First-principles data

orthorhombic BiIn2Pd8 (space group Cmmm), Sn_In, substituted fraction x = 1/6 by BEEF-vdW → average DOS within approximately ±0.4 eV of the Fermi level 0.379 states/eV per atom
monoclinic AlPtW4MoTi (space group Pm) by r2SCAN → average DOS within approximately ±0.4 eV of the Fermi level 0.841 states/eV per atom, shear modulus (VRH average) 111.4 GPa, Young's modulus (Voigt–Reuss–Hill average) 292.2 GPa, mixing energy relative to TiMo5PtAl and TiW5PtAl in the Pmm2 structure 0.355 meV/atom, Voigt-Reuss-Hill Poisson ratio ν_VRH 0.312, polycrystalline longitudinal sound velocity 5.258 km/s
orthorhombic Al6AgNiTi4 (space group Imm2), O_i^{0}, 24-atom simulation cell by HISS → average DOS within approximately ±0.4 eV of the Fermi level 0.370 states/eV per atom
orthorhombic Al12RhRu (space group Amm2), V_Al^{0} (next to 9 Al, 1 Rh and 1 Ru), 28-atom simulation cell by PBEsol → average DOS within approximately ±0.4 eV of the Fermi level 0.300 states/eV per atom
Pt3Al (space group Pm-3m), Mn substituting for Pt, 1 in 24 by HSE06 → average DOS within approximately ±0.4 eV of the Fermi level 0.414 states/eV per atom, spin polarization ratio near the Fermi energy 6.66 %, net spin magnetisation per cell 5.096 μ_B, maximum atom-resolved spin moment 4.299 μ_B
Ti2Au2Al3Ga (space group Fmmm) by MS0 → average DOS within approximately ±0.4 eV of the Fermi level 0.456 states/eV per atom
tetragonal Al6VTa (space group P4/mmm), Zr_Ta, substituted fraction x = 1/4 by WC → average DOS within approximately ±0.4 eV of the Fermi level 0.277 states/eV per atom
Sn2GeSi (space group P-3m1), neutral Ge-on-Sn antisite (next to 1 Ge and 3 Sn), 32-atom cell by PBEsol → average DOS within approximately ±0.4 eV of the Fermi level 0.256 states/eV per atom
orthorhombic ZnPt3La4 (space group Pmm2), V_La^{0} (next to 3 Pt and 4 Zn), 32-atom simulation cell by HSE06 → average DOS within approximately ±0.4 eV of the Fermi level 0.667 states/eV per atom
tetragonal Al5RhLa (space group P4/mmm), Ga_Al (3-fold site), substituted fraction x = 1/20 by PBEsol → average DOS within approximately ±0.4 eV of the Fermi level 0.301 states/eV per atom
Zr2V3W (space group R-3m), Nb substituting for Zr, 12.5% Nb by r2SCAN+D3(BJ)-ATM → average DOS within approximately ±0.4 eV of the Fermi level 1.300 states/eV per atom
monoclinic InCu2Se2S (space group Cc), V_Se^{0} (next to 3 Cu and 1 In), 36-atom simulation cell by r2SCAN+D3(BJ) → average DOS within approximately ±0.4 eV of the Fermi level 0.408 states/eV per atom
monoclinic Ga7Ag2Sr3 (space group C2/m), V_Ga^{0} (site 1 of 3), 36-atom simulation cell by PBEsol → average DOS within approximately ±0.4 eV of the Fermi level 0.420 states/eV per atom
CaCu2Zn3 (space group P6/mmm), neutral Zn vacancy, 36-atom cell by PBEsol → average DOS within approximately ±0.4 eV of the Fermi level 0.453 states/eV per atom
NbV2Cr (space group C2/m) by HSE06 → average DOS within approximately ±0.4 eV of the Fermi level 0.682 states/eV per atom, mixing energy relative to V3Cr and Nb3Cr in the Immm structure 26.88 meV/atom
trigonal Hf6GeAs2 (space group P31m), O_i^{0}, 27-atom simulation cell by PBEsol → average DOS within approximately ±0.4 eV of the Fermi level 0.462 states/eV per atom
tetragonal Al2Pd9Nb (space group P4/mmm) by PBEsol → average DOS within approximately ±0.4 eV of the Fermi level 0.492 states/eV per atom
TlSe-type GaInSe2 (space group I4/mcm), Hg_Ga, substituted fraction x = 1/8 by PBEsol → average DOS within approximately ±0.4 eV of the Fermi level 0.211 states/eV per atom
orthorhombic InPt4Ni3 (space group Pmmm) by r2SCAN+rVV10 → average DOS within approximately ±0.4 eV of the Fermi level 0.828 states/eV per atom, spin polarization ratio near the Fermi energy -56.71 %, maximum atom-resolved spin moment 0.994 μ_B
In3GaN2As2 (space group Cmm2), neutral N vacancy, 32-atom cell by PBEsol → average DOS within approximately ±0.4 eV of the Fermi level 0.211 states/eV per atom
LaMnRuC2 (space group I-4m2) by N12 → average DOS within approximately ±0.4 eV of the Fermi level 0.738 states/eV per atom, spin polarization ratio near the Fermi energy -23.99 %, maximum atom-resolved spin moment 1.403 μ_B
Heusler InAu2Zr (space group Fm-3m), Zn_Au, substituted fraction x = 1/16 by HSE06 → average DOS within approximately ±0.4 eV of the Fermi level 0.304 states/eV per atom
Zr2Pd9Al (space group P4/mmm), neutral Al-on-Pd antisite (site 3 of 4), 24-atom cell by PBEsol → average DOS within approximately ±0.4 eV of the Fermi level 0.444 states/eV per atom
D022 Pt3V, Sc_Pt (site 2 of 2), substituted fraction x = 1/27 by HSE06 → average DOS within approximately ±0.4 eV of the Fermi level 0.531 states/eV per atom, spin polarization ratio near the Fermi energy 32.43 %, net spin magnetisation per cell 12.89 μ_B, maximum atom-resolved spin moment 1.899 μ_B